Simulation summary

| formula | system | functional | remark | W 4f7/2 core-electron binding energy (CEBE) from E_F on a scale anchored to one measured line [eV] | tungsten 4f7/2 core-electron binding energy shift (ΔCEBE) from the same level in the substrate [eV] | W 4f7/2 initial-state shift vs. the substrate line [eV] | screening component of the substrate-referenced tungsten 4f7/2 binding-energy shift [eV] |
|---|---|---|---|---|---|---|---|
| clean (110) surface of tungsten | surface W atom (bonded to 10 W, and to Cl of the adsorbate; level with the adsorbate-free surface's top heavy atom; one of 2 alike) beside reacted SiHCl3 (split into Cl2HSi (on W) and Cl (on W)), coverage 0.88 × 10¹⁴ cm⁻² | r²SCAN ΔSCF on r²SCAN+rVV10 geometries | its lab check passed, but had no case like this; other products may be lower | 31.19 | -0.20 | -0.06 | -0.14 |